Calculated properties

Compound & Symmetry & Method & Net moment [μB per atom] \\
\hline
Cu3 Ga3 Se2 Te4 & C2 & r2SCAN+rVV10 & 0.00 \\
anti-CdI2-type Ti2O & P-3m1 & PBEsol & 0.00 \\
B47 C1 Cr1 Hf11 Mg12 & Cm & r2SCAN & 0.00 \\
Ag2 H1 O4 V1 & P2$_1$ & optB88-vdW & 0.00 \\